Formula, Method, Remark, Result
orthorhombic Ru4Si3(001)/cementite-type Cr3C(011) stack, r²SCAN+rVV10, -, work of separation W_sep 5.10 J m⁻²; minimum atom–atom distance between film and substrate 2.02 Å; work function of Ru4Si3 minus that of Cr3C 0.35 eV
monoclinic HgCdO2(100)/cubic BeS(110) junction, r²SCAN+rVV10 with HSE06 band edges, -, band offset VBM(HgCdO2) − VBM(BeS) -0.18 eV; band offset CBM(HgCdO2) − CBM(BeS) -2.40 eV
LaH2/InAs(100) contact, r²SCAN with HSE06 band edges, this method failed its lab check, E_c − E_F at the interface -0.48 eV; E_F − E_v at the interface 0.73 eV
cubic GaSb(110)/orthorhombic CrSBr(001) stack, r²SCAN+rVV10, -, work of separation W_sep 0.19 J m⁻²; minimum atom–atom distance between film and substrate 3.80 Å; interface dipole potential -0.93 eV
β-Lu2Si2O7(010)/tetragonal MgF2(110) stack, r²SCAN+rVV10, -, work of separation W_sep 0.95 J m⁻²; minimum atom–atom distance between film and substrate 1.97 Å; interface dipole potential -1.02 eV
Aem2 Bi2TeO5(100) on F-43m BeTe(110), r²SCAN+rVV10 with HSE06 band edges, -, band offset VBM(Bi2TeO5) − VBM(BeTe) -2.38 eV; band offset CBM(Bi2TeO5) − CBM(BeTe) -1.67 eV
Nb0.8Ti0.2O2.06N0.23/4H-SiC heterojunction, dielectric-dependent PBE0, a learned potential made the glass, calculated forbidden gap width of the dielectric 4.389 eV
tetragonal Y2BiO2(103)/orthorhombic CuSbS2(001), r²SCAN+rVV10 with HSE06 band edges, this method failed a lab check: a barrier's change between two metals on one substrate, E_c − E_F at the interface 0.41 eV; E_F − E_v at the interface 1.23 eV
Fd-3m ZnGa2O4(100) on Pm-3m RuAl(100), r²SCAN+rVV10, this method missed its lab check, total (electronic + ionic) out-of-plane dielectric constant of the film 10.5
PdSi(011)/Co(0001) interface, r²SCAN+rVV10, -, film–substrate separation 1.71 Å
ZnO(10−10)/TiN(001) interface, r²SCAN+rVV10, -, film–substrate separation 2.12 Å
P4/mmm TiAl(110) on Fm-3m AgCl(100), r²SCAN+rVV10 with HSE06 band edges, this method failed a lab check: a barrier's change between two metals on one substrate, E_c − E_F at the interface -0.26 eV; E_F − E_v at the interface 2.62 eV